{"formula": "Mg2FeTaO6", "sg": "R3", "case": "at 600 K", "xc": "r2SCAN+U", "cubic forces at classical thermal displacements percent of harmonic": 21, "four phonon percent of heat carrying phonons scattering": 8, "tunnelling percent of conductivity": 16}
{"formula": "BaMnTeO6", "sg": "P312", "case": "at 300 K", "xc": "r2SCAN+U", "median free path (heat carriers) [nm]": 27, "median speed (heat carriers) [km/s]": 2.6, "median lifetime (heat carriers) [ps]": 12}
{"formula": "Na2HfCl6", "sg": "R-3, no. 148", "xc": "r2SCAN+rVV10", "mean on site force constant (Na) [N/m]": 38, "mean on site force constant (Hf) [N/m]": 250, "mean on site force constant (Cl) [N/m]": 79}
{"formula": "AgCuPtO4", "sg": "C2/m, no. 12", "xc": "r2SCAN", "remark": "without LO-TO splitting", "top optical phonon [cm-1]": 631}